DFT results

formula, symmetry, theory, direct absorption onset at α = 1 μm⁻¹ [eV], theoretical absorption onset energy minus bandgap [eV], direct absorption onset at α = 10 μm⁻¹ [eV], absorption coefficient at 589 nm from direct transitions [per μm], limiting efficiency of a 0.5-micrometre-thick solar cell based on the direct absorption spectrum [%]
LiSrLuS₃, "C2/m, no. 12", r2SCAN shifted to the HSE06 gap, 3.30, 0.64, 4.08, 0.00, 2.1
C12H8FeN2, P21/m, r2SCAN+rVV10 shifted to the HSE06 gap, 4.43, 0.05, 4.72, 0.00, 0.0
NaGdPd2F8, I422, r2SCAN shifted to the HSE06 gap, 3.59, 0.24, 6.85, 0.00, 0.9
Cs₅NaCl₆, "C2/m, no. 12", r2SCAN+rVV10 shifted to the HSE06 gap, 6.14, 0.07, 6.60, 0.00, 0.0
TlMnZrF₇, "Cmcm, no. 63", r2SCAN+U shifted to the HSE06 gap, 5.91, 0.18, 6.99, 0.00, 0.0
GaC4N2H4Cl3, C2/c, r2SCAN+rVV10 shifted to the HSE06 gap, 4.54, 0.03, 4.70, 0.00, 0.0
Mg₅CdO₆, "C2/m, no. 12", r2SCAN shifted to the HSE06 gap, 5.18, 0.63, 5.61, 0.00, 0.0
FrPb₂F₅, "I4/mmm, no. 139", r2SCAN+rVV10 shifted to the HSE06 gap, 4.73, 0.00, 5.13, 0.00, 0.0
RbPb₂BiCl₈, "P2/m, no. 10", r2SCAN shifted to the HSE06 gap+SOC, 3.06, 0.38, 3.21, 0.00, 3.3
Mg5SeS4, I4/mmm, r2SCAN shifted to the HSE06 gap, 4.67, 1.16, 5.32, 0.00, 0.0
K3LaCe2S6, C2/m, r2SCAN+rVV10 shifted to the HSE06 gap, 3.03, 0.05, 5.41, 0.00, 3.7
Fr2CoF5, Pmmm, r2SCAN+U shifted to the HSE06 gap, 4.70, 0.63, 4.75, 0.00, 0.0